Calculated properties

MS-PBEl predicts that Sc2Ni3MnGe4 in P-4m2, tetragonal (at the lattice parameters of Y2Ni3MnGe4) (remark: doubtful) has a net magnetic moment μ of 0.34 μ_B/atom.